Simulation summary

According to HSE06 on r²SCAN geometries, a Zn atom (bonded to 4 O; 3.44 Å from the defect) at an O vacancy (charge 0; the missing O was bonded to 3 In; nearest metals In at 1.7 Å, In at 1.9 Å, In at 2.0 Å, Zn at 3.1 Å and Zn at 3.4 Å) in amorphous InGaZnO4 of low density (4.75 g/cm³) (remark: such values missed their lab check; a learned potential made the glass) has a ⁶⁷Zn C_Q of -5.6 MHz. At the HSE06 on r²SCAN geometries level, a Zn atom (bonded to 4 O at 1.93 to 2.03 Å) in In-Ga-Zn oxide (amorphous, 5:1:6 metal atomic ratio) (pristine, quenched model 1) (remark: such values missed their lab check; a learned potential made the glass) shows a ⁶⁷Zn C_Q of -14.4 MHz.